DFT (LDA) run on CuO in P4_2/mmc, No. 131 finished: density of states within about 0.4 eV of the Fermi level = 0.565 states/eV per atom
DFT-PBEsol run on CoNi3Si8 in Cmmm, Cu substituting for Ni (site 1 of 2), 1 in 6 finished: substitution energy = 1.99 eV
DFT-PBEsol run on Sb2S3, I substituting for S (6-fold site) in a sheet, under -0.5% of biaxial strain in its plane, 16.7% I (remark: doubtful) finished: work function = 5.06 eV
PET-MAD-S 1.6 (machine-learned potential) run on Pt3Au in Pm-3m finished: energy of formation = 0.05 eV per atom